crystal & case & method & remark & result \\
\hline
an O vacancy in amorphous In-Zn oxide (In:Zn = 2:1) & 168-atom sample no. 4 & r2SCAN + transition-state theory & a learned potential made the glass; not checked against measurements & activation energy of diffusion for the defect in the +2 charge state, 100–400 °C 1.17 eV; log D0 (base 10, D0 in cm²/s) from the Arrhenius relation D = D0 exp(-Ea/kT), q = +2, 100 to 400 °C -1.0 \\
amorphous InGaZnO4 (cooled at 270 K/ps) & O atom (bonded to 1 In and 2 Ga; 3.85 Å from the defect) at interstitial H (charge -1; as H on metal; nearest metals In at 1.7 Å, Zn at 3.0 Å, Ga at 3.2 Å, Zn at 3.4 Å and Zn at 3.5 Å) & r²SCAN & not checked against measurements; a learned potential made the glass; usually not the lowest form at this charge; without the cell's charged background, about 0.2 eV higher per unit of positive charge; with the core hole its sign may differ & initial-state chemical shift of the O 1s binding energy from its mean in the defect-free film 0.65 eV; defect-induced initial-state shift in the O 1s binding energy of the same atom -0.03 eV \\
silicon-I & Zn-vacancy complex, charge -1, spin 1/2, about Cs symmetry, nucleus: Zn with 6 Si at 2.72 to 2.78 Å, part of the defect, 2.78 Å from the atom with the most spin & r2SCAN on HSE06 geometries & - & ⁶⁷Zn quadrupolar coupling constant CQ -4.49 MHz; Voronoi spin population of the atom 0.002 electrons \\
amorphous In-Ga-Zn oxide (In:Ga:Zn = 3:1:2) & O atom (bonded to 4 In; 2.70 Å from the defect) at interstitial H (charge -1; as a hydroxyl; nearest metals In at 2.3 Å, In at 2.4 Å, In at 2.4 Å, In at 2.8 Å and In at 2.9 Å) & HSE06 on r2SCAN geometries & such values missed their lab check; a learned potential made the glass; it may ionize in a larger cell; metals trap two of the electrons, and in HSE06 such forms are almost never as stable as charge +1 & oxygen-17 quadrupolar coupling C_Q -1.25 MHz \\